Computed values

FeTi3As2 (P21/m) by r²SCAN => largest atomic magnetic moment 2.57 μB, saturation magnetization 0.29 T, abs((N_↑ − N_↓)/(N_↑ + N_↓)) at EF 33 %, energy advantage of parallel spin alignment over the best alternative arrangement 4 meV per magnetic atom
V3Ca5O12 (Pnma) by r²SCAN+U (remark: the magnetic order is undecided) => largest atomic magnetic moment 0.38 μB, saturation magnetization 0.04 T, abs((N_↑ − N_↓)/(N_↑ + N_↓)) at EF 100 %, energy advantage of parallel spin alignment over the best alternative arrangement 0.0 meV per magnetic atom